Simulation summary

- BiAl(BO3)2 (R-3): r2SCAN B_0 172 GPa
- Ni6AlSn (P4/mmm): r2SCAN B_0 192 GPa
- Mn5SiB2 (I4/mcm): r2SCAN B_0 164 GPa
- CaTi2SnO6 (P2_1/m), no spin: r2SCAN B_0 170 GPa
- Ti3InN (Pm-3m): r2SCAN B_0 154 GPa
- Ba3Y2O6 (I4/mmm): r2SCAN B_0 91 GPa
- Er2Tc3Os (P6_3/mmc): r2SCAN B_0 196 GPa
- SmRhSn (P-62m): r2SCAN B_0 112 GPa